DFT results

hafnium metal (Hf) (P6<sub>3</sub>/mmc, No. 194), interstitial palladium diffusion by r²SCAN (remark: not checked against measurements) => formation energy of the highest transition state for Pd migration, referenced to bulk Pd 1.80 eV
ruthenium monosilicide (RuSi) (Pm-3m, No. 221), interstitial chromium diffusion by PBEsol on r²SCAN geometries (remark: not checked against measurements) => formation energy of the highest transition state for Cr migration, referenced to bulk Cr 6.81 eV, true interstitial energy above the ground-state configuration on a host lattice site 0.00 eV
tantalum mononitride (TaN) (P-62m, No. 189), interstitial silver diffusion by r²SCAN (remark: not checked against measurements; may not be converged with the cell's size) => formation energy of the highest transition state for Ag migration, referenced to bulk Ag 13.36 eV